Calculated properties

## CsN4RbV2 (space group F-43m)
PBEsol results
remark: doubtful
directionally averaged hole effective mass (harmonic mean): 0.252 m_e

## Hf3O8Ti (space group C2/m), -1.6% isotropic strain within the (001) plane
r²SCAN results
static k value: 54

## C2Si3Sn (space group Cm)
optB88-vdW results
electronic density of states near the Fermi level (within about 0.4 eV): 0.090 states/eV per atom

## CaLiN (space group P4_2/mmc)
PET-OMat-S (machine-learned potential) results
cell volume per atom: 16 A^3/atom